Calculated properties

Within DFT-PBE, hexagonal FeSe in P63/mmc is found to have a unit-cell parameter a of 3.827 Å, a lattice parameter c of 5.019 Å, a density ρ of 7.032 g/cm^3, an average nearest-neighbor distance of 2.525 Å and a smallest interatomic separation of 2.510 Å. Experiment gives FeSe (P63/mmc) a = 3.617, c = 5.88 Å (NiAs type) and a density of 6.7 g/cm³ (hexagonal, 298 K).

Sb at the P position (SbP) in AsMn2Na2P in P4mm, No. 99 (1 in 4) was studied in DFT (LDA), where its N(E) within ~0.4 eV of EF equals 0.603 states/eV per atom, its spin polarization P close to the Fermi level equals -15.86 %, its total spin moment per cell equals 14.85 μB and its maximum spin magnetic moment on a single atom equals 2.094 μB.